Calculated properties

We ran MACE-MPA-0 (machine-learned potential) on GeBiSbTe4 [R3m] (biaxially strained by +1% in the (0001) plane) and found that its E(ε) − E(0) is 0.811 meV atom⁻¹ and its average in-plane normal stress (+ tensile, − compressive) is 0.409 GPa.
We ran PET-MAD-S 1.6 (machine-learned potential) on OsPBi [Pmn21] and found that its ΔE_f is -0.1 eV per atom.